Relaxed structures from a DFT study of Cr on Al's site at the threading screw (c-type) dislocation in AlN (P63mc)

They can include metastable forms and reference structures, such as a clean host or a free molecule. Learned potentials proposed many of the starting structures, and made any amorphous part.

The defect in the dipole's cell (Al335CrN336, net moment 3 μB), relaxed in r2SCAN:
672
Lattice="17.0646 -18.8737 2.4891 20.2065 18.8737 -2.4891 0 0 9.9566" pbc="T T T"
N 26.643 11.683 -1.418
N 17.375 11.675 -1.334
N 15.836 14.337 -1.327
N 20.457 11.693 -1.208
N 23.551 11.694 -1.236
N 18.905 14.408 -1.105
N 22.003 14.404 -1.053
Al 14.232 9.884 -1.023
Al 26.671 9.881 -0.873
Al 15.803 7.22 -0.824
Al 17.352 9.885 -0.767
Al 15.795 12.545 -0.831
N 20.444 17.111 -0.802
Al 25.12 7.188 -0.743
Al 20.453 9.888 -0.655
Al 23.561 9.888 -0.69
Al 25.117 12.579 -0.676
Al 17.352 4.503 -0.555
Al 18.903 7.19 -0.647
Al 22.011 7.19 -0.619
Al 18.897 12.586 -0.627
Al 22.006 12.585 -0.576
Al 20.459 4.496 -0.463
Al 23.578 4.492 -0.516
Al 17.332 15.277 -0.523
Al 20.447 15.279 -0.395
Al 18.91 1.809 -0.228
Al 22.026 1.806 -0.217
N 4.91 4.507 -0.11
N 31.167 1.863 -0.027
Al 23.535 -0.88 0.124
Al 1.792 0.886 0.084
Al 4.892 0.884 0.087
Al 35.945 0.883 0.128
N 7.978 4.613 0.095
Al 14.124 -0.922 0.201
Al 7.936 0.928 0.248
Al 32.741 0.925 0.247
N 9.333 2.073 0.171
N 32.827 4.518 0.208
Al 26.581 -0.896 0.288
N 9.597 7.203 0.402
Al 15.772 -3.578 0.496
Al 25.088 -3.593 0.536
Al 6.45 3.596 0.479
N 11.155 9.886 0.545
N 11.068 -4.498 0.601
N 11.159 4.5 0.588
N 29.793 -4.516 0.668
Al 11.063 1.499 0.671
N 29.708 4.501 0.683
Al 12.668 -3.526 0.825
Cr 29.649 -1.424 0.793
Al 7.977 6.347 0.807
N 12.71 7.201 0.76
Al 26.603 -6.348 0.897
Al 31.308 3.528 0.896
Al 9.446 3.77 0.881
N 28.189 7.192 0.882
N 14.26 9.895 0.878
Al 28.095 -3.771 0.962
N 12.875 1.959 1.039
N 26.633 9.877 1.027
N 7.976 -4.485 1.055
N 31.509 -1.934 1.131
N 26.629 4.477 1.129
N 14.284 4.551 1.097
N 15.819 7.208 1.077
N 17.362 9.9 1.132
N 15.806 12.601 1.065
Al 11.132 -6.282 1.179
N 9.559 -1.737 1.22
Al 11.118 6.301 1.167
N 25.086 7.184 1.153
N 20.451 9.895 1.246
N 23.543 9.895 1.21
N 25.09 12.596 1.226
Al 9.573 -8.988 1.319
Al 29.742 -6.308 1.27
N 4.898 -4.475 1.344
N 28.218 1.709 1.311
N 17.35 4.472 1.345
Al 29.78 6.28 1.282
N 18.904 7.182 1.254
N 21.998 7.183 1.282
Al 12.673 8.994 1.318
N 18.904 12.609 1.272
N 21.996 12.603 1.324
N 20.448 4.472 1.439
N 23.549 4.473 1.388
N 17.347 15.317 1.368
Al 9.564 -3.618 1.511
N 6.425 -1.774 1.526
Al 28.222 8.982 1.467
Al 14.224 11.685 1.472
N 20.446 15.306 1.503
Al 8.015 -6.299 1.551
Al 31.317 -3.674 1.633
N 34.4 -1.739 1.62
N 15.774 1.747 1.581
N 25.079 1.769 1.577
Al 28.215 3.603 1.587
Al 12.706 3.679 1.559
Al 14.238 6.342 1.575
Al 26.666 6.292 1.64
Al 15.789 9.005 1.62
N 3.344 -1.768 1.665
N 18.887 1.767 1.674
N 21.995 1.768 1.685
Al 25.106 8.982 1.719
Al 17.337 11.691 1.745
Al 26.651 11.652 1.665
Al 15.762 14.391 1.731
Al 17.337 6.296 1.814
Al 18.894 8.989 1.799
Al 22.001 8.989 1.834
Al 23.553 11.683 1.841
Al 6.465 -3.609 1.914
Al 15.776 3.606 1.916
Al 20.447 6.292 1.914
Al 23.557 6.292 1.864
Al 20.444 11.688 1.868
N 17.31 -0.93 1.994
N 20.436 -0.924 1.988
N 23.55 -0.93 2.029
N 1.789 0.927 1.985
N 4.895 0.931 1.992
N 35.937 0.936 2.024
Al 25.114 3.606 1.97
Al 18.878 14.387 1.97
Al 21.996 14.38 2.024
Al 3.353 -3.599 2.072
N 14.1 -0.976 2.121
N 7.942 0.942 2.113
Al 18.888 3.6 2.078
Al 22 3.6 2.094
Al 7.879 -0.885 2.222
N 26.63 -0.945 2.169
Al 10.669 -0.718 2.201
Al 14.141 0.946 2.188
N 32.729 0.995 2.168
N 18.863 -14.375 2.328
N 18.877 -3.61 2.263
N 21.993 -3.611 2.284
Al 4.888 -0.91 2.333
Al 32.794 -0.918 2.258
Al 29.331 0.661 2.284
Al 17.322 0.91 2.339
Al 26.539 0.889 2.279
Al 20.432 17.071 2.27
N 15.739 -14.372 2.418
N 20.432 -6.293 2.443
N 15.756 -3.617 2.391
N 25.107 -3.619 2.44
Al 1.792 -0.907 2.371
Al 35.95 -0.905 2.369
Al 20.437 0.91 2.374
Al 23.536 0.912 2.369
N 10.971 0.998 2.432
N 6.469 3.621 2.385
N 17.313 -11.686 2.512
N 20.424 -11.678 2.483
N 18.874 -8.988 2.52
N 17.321 -6.297 2.493
N 23.547 -6.301 2.542
N 23.521 -11.648 2.605
N 15.767 -8.998 2.632
N 21.981 -8.977 2.555
N 14.2 -11.671 2.69
N 25.099 -8.998 2.737
N 14.209 -6.336 2.692
N 12.639 -3.679 2.73
Al 15.747 -1.767 2.73
Al 18.877 -1.78 2.669
Al 21.99 -1.781 2.69
N 29.752 -1.055 2.683
Al 3.346 1.783 2.671
N 9.551 3.696 2.74
N 8.023 6.326 2.707
N 26.648 -6.33 2.796
N 28.186 -3.705 2.823
Al 25.089 -1.782 2.818
Al 6.43 1.786 2.772
Al 34.381 1.777 2.776
N 31.281 3.689 2.801
Al 17.311 -15.294 2.87
Al 20.416 -15.295 2.852
N 12.642 -8.988 2.885
Al 20.433 -4.476 2.918
Al 14.204 -15.293 3.035
Al 18.873 -12.596 3.03
N 11.074 -11.675 2.994
Al 17.332 -4.477 2.969
Al 23.536 -4.481 3.008
Al 9.49 1.851 3.045
Al 4.904 4.485 2.965
Al 15.771 -12.594 3.131
Al 21.968 -12.587 3.079
Al 17.333 -9.897 3.143
Al 20.426 -9.887 3.108
Al 18.883 -7.183 3.072
Al 21.977 -7.176 3.102
N 11.084 -6.299 3.08
N 11.159 6.277 3.068
Al 23.513 -9.872 3.225
N 9.533 -8.987 3.218
Al 15.792 -7.202 3.194
N 29.779 -6.289 3.171
Al 14.245 -4.536 3.177
Al 28.157 -1.876 3.158
Al 7.974 4.522 3.226
Al 32.888 4.541 3.247
N 29.735 6.305 3.184
N 12.71 8.972 3.218
Al 14.23 -9.886 3.324
Al 25.07 -7.201 3.284
Al 26.602 -4.527 3.298
Al 12.728 -1.956 3.316
Al 12.67 -12.58 3.375
N 9.422 -3.723 3.38
Al 31.364 1.967 3.38
N 28.191 8.992 3.368
N 14.264 11.676 3.37
Al 26.632 -9.88 3.476
Al 12.68 -7.199 3.477
N 7.955 -6.328 3.451
N 31.3 -3.538 3.526
N 12.673 3.524 3.456
N 28.071 3.723 3.455
N 14.252 6.273 3.47
N 26.609 6.33 3.542
Al 9.565 7.191 3.473
N 15.81 8.978 3.518
Al 11.122 -9.893 3.622
Al 28.186 -7.193 3.588
N 25.081 8.996 3.619
Al 11.124 9.887 3.625
N 17.364 11.684 3.641
N 26.634 11.672 3.566
N 15.826 14.391 3.615
Al 11.101 -4.51 3.666
Al 11.075 4.496 3.685
Al 29.744 4.514 3.749
N 17.351 6.269 3.712
N 18.906 8.978 3.698
N 21.997 8.985 3.736
N 23.546 11.7 3.742
Al 9.566 -7.206 3.837
Al 29.712 -4.508 3.773
N 6.425 -3.576 3.824
N 10.963 -1.374 3.798
N 15.791 3.563 3.807
N 20.447 6.274 3.814
N 23.537 6.278 3.767
Al 12.664 7.19 3.849
N 20.454 11.693 3.77
N 29.604 1.369 3.864
N 25.075 3.576 3.88
N 18.905 14.401 3.873
N 22.005 14.406 3.926
N 3.335 -3.571 3.972
N 18.89 3.573 3.976
N 21.986 3.573 3.994
Al 28.216 7.205 3.952
Al 14.227 9.884 3.957
N 7.9 -0.868 4.069
N 14.133 0.867 4.103
N 26.541 0.864 4.128
Al 26.661 9.878 4.109
Al 15.786 12.58 4.128
Al 7.965 -4.593 4.171
Al 9.285 -2.054 4.205
N 4.875 -0.877 4.232
N 32.775 -0.85 4.158
N 17.315 0.877 4.231
Al 14.202 4.488 4.151
Al 26.612 4.592 4.246
Al 15.779 7.191 4.154
Al 25.092 7.218 4.237
Al 17.339 9.885 4.207
N 20.46 17.108 4.172
Al 31.078 -1.738 4.253
N 1.785 -0.877 4.27
N 35.942 -0.872 4.263
N 20.431 0.881 4.273
N 23.521 0.878 4.268
Al 12.47 1.768 4.262
Al 27.927 2.051 4.266
Al 18.887 7.189 4.329
Al 20.446 9.889 4.323
Al 23.551 9.898 4.289
Al 25.115 12.583 4.302
Al 4.896 -4.502 4.422
Al 17.318 4.494 4.42
Al 21.996 7.194 4.36
Al 18.894 12.583 4.35
Al 22.003 12.588 4.402
Al 20.437 4.498 4.515
Al 23.543 4.502 4.466
Al 17.339 15.268 4.454
N 15.812 -1.823 4.626
N 18.901 -1.809 4.568
N 22.014 -1.809 4.59
N 3.374 1.81 4.571
Al 15.714 1.803 4.601
Al 20.451 15.277 4.581
Al 3.339 -1.806 4.749
Al 6.427 -1.808 4.662
N 25.146 -1.811 4.718
Al 34.343 -1.796 4.652
N 6.513 1.808 4.674
Al 18.868 1.807 4.743
Al 25.069 1.809 4.714
N 34.444 1.832 4.67
N 17.308 -15.258 4.769
N 20.422 -15.261 4.752
N 20.448 -4.496 4.819
Al 21.981 1.809 4.769
N 14.19 -15.249 4.93
N 18.875 -12.577 4.93
N 17.337 -4.504 4.869
N 23.57 -4.501 4.911
N 9.695 1.855 4.902
N 4.936 4.498 4.868
N 15.76 -12.571 5.031
N 21.984 -12.571 4.98
N 17.33 -9.894 5.043
N 20.436 -9.882 5.009
N 18.888 -7.192 4.973
N 21.998 -7.186 5.003
N 28.299 -1.866 5.01
N 23.543 -9.876 5.124
N 15.791 -7.224 5.093
N 14.27 -4.611 5.073
N 12.915 -2.071 5.149
Al 17.355 -0.882 5.066
Al 20.451 -0.883 5.064
Al 23.563 -0.881 5.108
Al 1.814 0.886 5.062
Al 4.929 0.881 5.076
Al 35.989 0.888 5.095
N 8.056 4.513 5.117
N 32.911 4.624 5.142
Al 17.302 -17.089 5.173
N 14.211 -9.873 5.223
N 25.11 -7.206 5.181
N 26.68 -4.527 5.188
Al 14.311 -0.926 5.227
Al 26.737 -0.917 5.244
Al 8.124 0.922 5.178
N 31.557 2.084 5.212
N 12.65 -12.532 5.266
Al 18.895 -3.577 5.342
Al 32.95 0.927 5.279
Al 18.87 -14.394 5.405
N 26.668 -9.89 5.375
N 12.65 -7.201 5.379
Al 21.999 -3.578 5.362
N 9.611 7.191 5.371
Al 15.768 -14.392 5.497
N 11.091 -9.884 5.523
N 28.235 -7.205 5.486
Al 20.438 -6.275 5.521
Al 15.797 -3.594 5.458
Al 25.104 -3.581 5.529
Al 6.475 3.579 5.473
N 11.157 9.879 5.524
Al 17.332 -11.695 5.589
Al 20.425 -11.687 5.561
Al 18.885 -8.984 5.597
Al 21.978 -8.976 5.635
Al 17.344 -6.284 5.568
Al 23.54 -6.279 5.623
N 11.089 -4.498 5.566
Al 11.184 -1.498 5.649
N 11.18 4.498 5.579
N 29.731 4.507 5.649
Al 23.512 -11.672 5.692
Al 15.797 -9 5.711
N 9.537 -7.196 5.738
N 29.804 -4.509 5.663
Al 29.828 1.516 5.712
N 12.707 7.188 5.746
Al 14.235 -11.671 5.762
Al 25.081 -8.99 5.816
Al 14.27 -6.345 5.784
Al 9.579 3.526 5.802
Al 8.018 6.292 5.778
Al 26.639 -6.3 5.869
Al 12.801 -3.768 5.859
Al 28.198 -3.548 5.879
Al 31.448 3.778 5.929
N 28.187 7.21 5.853
N 14.262 9.88 5.855
Al 12.679 -8.992 5.963
N 9.373 -1.957 6.017
N 14.271 4.484 6.034
N 15.813 7.187 6.049
N 26.643 9.902 6.009
N 15.84 12.551 6.029
Al 11.124 -11.676 6.08
Al 11.13 -6.298 6.144
N 7.964 -4.548 6.075
N 28.012 1.964 6.078
N 25.081 7.212 6.138
N 17.368 9.878 6.106
N 31.31 -1.727 6.226
N 12.688 1.737 6.199
N 26.612 4.555 6.151
Al 11.115 6.281 6.157
Al 29.779 6.303 6.249
N 18.906 7.178 6.231
N 20.455 9.893 6.225
N 23.544 9.905 6.189
N 25.102 12.609 6.202
Al 9.574 -8.989 6.295
Al 29.738 -6.287 6.262
N 4.897 -4.468 6.322
N 17.35 4.475 6.323
N 21.998 7.185 6.261
Al 12.676 8.984 6.296
N 18.914 12.598 6.252
N 22.004 12.605 6.302
N 20.451 4.472 6.417
N 23.547 4.474 6.366
Al 28.229 8.998 6.446
Al 14.237 11.67 6.439
N 17.375 15.301 6.363
Al 9.542 -3.677 6.536
Al 31.303 -3.601 6.546
N 15.822 1.775 6.505
Al 12.684 3.618 6.489
Al 14.233 6.298 6.529
N 20.464 15.305 6.48
Al 8.009 -6.338 6.553
N 3.361 -1.764 6.65
N 34.44 -1.771 6.555
N 6.474 -1.745 6.558
N 18.903 1.77 6.645
N 25.118 1.75 6.61
Al 28.189 3.678 6.614
Al 26.66 6.343 6.644
Al 15.788 8.987 6.593
Al 26.675 11.688 6.643
N 22.008 1.768 6.67
Al 25.11 9.005 6.702
Al 17.357 11.66 6.722
Al 15.832 14.298 6.724
Al 17.339 6.294 6.791
Al 23.559 6.296 6.843
Al 18.9 8.981 6.777
Al 22.006 8.99 6.813
Al 20.455 11.684 6.848
Al 23.563 11.692 6.819
Al 6.471 -3.603 6.893
Al 15.782 3.61 6.893
Al 25.119 3.608 6.95
Al 20.451 6.291 6.893
N 17.352 -0.929 6.972
N 20.456 -0.924 6.966
N 23.573 -0.93 7.005
N 1.817 0.927 6.963
N 4.939 0.932 6.971
N 35.985 0.935 7
Al 18.906 14.376 6.951
Al 22.013 14.382 7.002
N 17.325 -17.059 7.071
Al 3.358 -3.597 7.054
N 14.306 -0.94 7.092
N 32.945 0.937 7.144
N 8.148 0.977 7.098
Al 18.894 3.601 7.053
Al 22.006 3.6 7.076
N 18.891 -3.61 7.243
N 26.759 -0.964 7.159
Al 8.107 -0.944 7.166
Al 32.968 -0.894 7.247
Al 30.159 -0.731 7.181
Al 11.578 0.719 7.18
Al 14.369 0.886 7.201
Al 26.753 0.956 7.23
N 18.88 -14.374 7.306
N 22.004 -3.612 7.262
Al 1.809 -0.907 7.349
Al 4.926 -0.908 7.315
Al 35.981 -0.907 7.34
Al 17.359 0.912 7.313
Al 20.463 17.071 7.252
N 15.767 -14.361 7.397
N 20.44 -6.296 7.421
N 15.779 -3.619 7.364
N 25.12 -3.617 7.426
N 11.276 -0.998 7.41
Al 20.455 0.91 7.353
Al 23.569 0.91 7.351
N 6.491 3.618 7.369
N 17.326 -11.681 7.49
N 20.437 -11.683 7.462
N 18.882 -8.989 7.498
N 21.991 -8.987 7.535
N 17.331 -6.299 7.469
N 23.554 -6.301 7.523
N 29.918 0.995 7.464
N 23.546 -11.679 7.588
N 15.777 -8.987 7.611
Al 3.372 1.782 7.645
N 14.225 -11.637 7.662
N 25.104 -9.006 7.713
N 14.226 -6.322 7.685
N 12.696 -3.694 7.719
Al 18.901 -1.78 7.651
Al 22.007 -1.781 7.666
Al 6.501 1.768 7.708
N 9.608 3.679 7.708
N 8.036 6.335 7.67
Al 17.329 -15.292 7.849
Al 20.433 -15.296 7.829
N 26.658 -6.343 7.761
N 28.222 -3.695 7.778
Al 15.818 -1.784 7.752
Al 25.126 -1.766 7.76
Al 34.453 1.786 7.793
N 31.343 3.697 7.786
N 12.647 -8.977 7.863
Al 17.345 -4.482 7.945
Al 20.443 -4.478 7.896
Al 4.915 4.478 7.947
Al 14.232 -15.274 7.998
Al 18.883 -12.596 8.009
N 11.089 -11.659 7.983
N 11.089 -6.274 8.046
Al 23.544 -4.48 7.99
Al 12.757 -1.849 8.024
Al 15.784 -12.583 8.106
Al 21.98 -12.597 8.06
Al 17.339 -9.893 8.123
Al 20.433 -9.89 8.087
Al 18.889 -7.184 8.051
Al 21.984 -7.182 8.08
Al 31.4 1.846 8.069
N 11.163 6.298 8.059
N 29.741 6.279 8.149
Al 23.525 -9.891 8.201
N 9.538 -8.966 8.196
Al 15.803 -7.195 8.181
N 29.782 -6.303 8.162
Al 14.273 -4.52 8.205
Al 26.624 -4.543 8.234
Al 8.002 4.535 8.155
N 12.713 8.982 8.196
Al 14.242 -9.866 8.305
Al 25.076 -7.208 8.254
Al 28.117 -1.959 8.318
Al 9.52 1.956 8.294
Al 32.917 4.523 8.273
N 28.196 8.98 8.346
N 14.271 11.669 8.34
Al 12.712 -12.522 8.363
N 7.996 -6.269 8.448
N 31.435 -3.703 8.426
N 9.574 -3.522 8.435
N 12.826 3.723 8.359
N 14.293 6.327 8.43
Al 26.635 -9.893 8.452
Al 12.683 -7.186 8.451
N 28.231 3.512 8.511
N 26.652 6.272 8.538
Al 9.566 7.194 8.456
N 15.823 8.993 8.494
Al 11.125 -9.876 8.604
Al 28.188 -7.2 8.569
Al 11.147 4.509 8.645
N 25.096 8.98 8.6
Al 11.122 9.88 8.603
Al 11.173 -4.493 8.663
Al 29.768 -4.508 8.722
Al 29.821 4.492 8.745
N 17.366 6.277 8.694
N 23.552 6.27 8.742
N 18.915 8.976 8.678
N 22.004 8.981 8.714
Al 9.584 -7.185 8.828
N 6.456 -3.56 8.784
N 29.856 -1.375 8.786
N 11.285 1.375 8.777
N 15.824 3.576 8.803
N 25.111 3.563 8.84
N 20.459 6.272 8.793
Al 12.681 7.203 8.816
Al 28.235 7.188 8.942
N 3.356 -3.57 8.953
N 14.349 0.869 9.049
N 18.914 3.573 8.952
N 22.011 3.572 8.975
Al 8.045 -4.485 9.129
N 8.114 -0.864 9.081
N 32.937 -0.874 9.104
N 26.778 0.871 9.148
Al 14.283 4.593 9.15
Al 9.775 -1.766 9.24
N 1.811 -0.878 9.248
N 4.93 -0.875 9.208
N 35.985 -0.873 9.24
N 17.374 0.878 9.213
N 23.586 0.877 9.244
Al 12.963 2.054 9.184
Al 26.701 4.479 9.202
Al 31.525 -2.028 9.252
N 20.466 0.881 9.252
Al 28.472 1.741 9.312
Al 4.927 -4.49 9.398
N 3.345 1.811 9.545
Al 6.531 -1.8 9.578
N 18.876 -1.807 9.552
N 21.993 -1.809 9.566
N 6.436 1.825 9.604
Al 15.821 1.809 9.642
Al 25.185 1.804 9.629
N 17.322 -15.258 9.75
N 20.435 -15.261 9.729
Al 3.376 -1.804 9.719
N 15.736 -1.807 9.653
N 25.086 -1.818 9.659
Al 34.43 -1.803 9.677
N 34.356 1.81 9.696
N 17.313 -4.496 9.848
N 20.435 -4.495 9.797
N 14.212 -15.25 9.903
N 18.878 -12.575 9.909
N 23.551 -4.506 9.89
N 12.554 -1.855 9.881
N 15.765 -12.566 10.007
N 21.988 -12.577 9.96
N 17.323 -9.884 10.023
N 20.433 -9.883 9.987
N 18.877 -7.188 9.952
N 21.988 -7.189 9.98
Al 20.436 -0.883 10.043
N 23.536 -9.883 10.098
N 15.766 -7.194 10.078
N 26.618 -4.614 10.132
N 14.192 -4.513 10.095
Al 17.319 -0.879 10.056
Al 17.329 -17.089 10.154
N 14.208 -9.869 10.204
N 25.088 -7.231 10.154
N 27.953 -2.09 10.158
N 12.665 -12.544 10.262
N 12.636 -7.193 10.349
Al 18.88 -3.576 10.32
Al 21.986 -3.578 10.341
Al 18.879 -14.393 10.383
N 26.665 -9.892 10.354
Al 15.779 -14.386 10.472
Al 20.427 -11.688 10.539
N 11.09 -9.884 10.501
N 28.223 -7.212 10.472
Al 20.43 -6.275 10.499
Al 17.332 -11.689 10.568
Al 18.881 -8.981 10.576
Al 21.974 -8.977 10.611
Al 17.332 -6.276 10.551
Al 23.53 -6.285 10.597
Al 14.241 -11.668 10.75
Al 23.516 -11.676 10.662
Al 15.787 -8.983 10.691
N 9.54 -7.191 10.725
Al 25.07 -9.004 10.793
Al 14.229 -6.292 10.757
Al 12.676 -8.983 10.941
Al 11.126 -11.682 11.053
N 17.292 -17.063 12.056
